Computed values

With DFT-LDA, we obtain for S1 Se3 Zn4 (#8) (remark: doubtful: it includes the strain energy of another functional's geometry) a formation energy of -0.7 eV per atom.